Calculated properties

## Os₂FeSn (space group Fm3̄m)
PBEsol results
formation enthalpy: 0.40 eV/atom

## Li2TaPO6 (space group R3)
PBE results
formation enthalpy: -2.32 eV/atom

## InLiSe (space group P4/mmm)
AM05 results
formation enthalpy: -0.47 eV/atom

## SnGeS2 (space group Cm)
PBEsol results
formation enthalpy: -0.35 eV/atom

## ordered Sn₀.₅Ge₀.₅S₀.₅Te₀.₅ (space group R3m)
LAK results
remark: doubtful: it includes the strain energy of another functional's geometry
formation enthalpy: -0.12 eV/atom

## CdS (space group P6₃/mmc)
LDA results
formation enthalpy: -0.61 eV/atom
observed: CdS (hexagonal, P63mc): formation enthalpy = -161.9 kJ/mol

## ordered VSe₀.₅S₀.₅ (space group Imm2)
PET-MAD-S 1.6 (machine-learned potential) results
formation enthalpy: -0.73 eV/atom

## ordered ZnS₀.₅Se₀.₂₅Te₀.₂₅ (space group R3m)
PBEsol results
formation enthalpy: -0.58 eV/atom

## Zn₃SiS (space group P3m1)
r2SCAN+SOC results
remark: doubtful: it includes the strain energy of another functional's geometry
formation enthalpy: -0.13 eV/atom

## ordered PtGe₀.₂₅Si₀.₇₅ (space group Pmc2₁)
rSCAN results
remark: doubtful: it includes the strain energy of another functional's geometry
formation enthalpy: -0.61 eV/atom

## cubic GeSe
MS2 results
formation enthalpy: -0.18 eV/atom
observed: GeSe (Pnma): formation enthalpy = -50.3 kJ/mol (298.15 K)

## WZrSeTe₃ (space group P3m1)
PBE results
remark: doubtful: it includes the strain energy of another functional's geometry
formation enthalpy: -0.52 eV/atom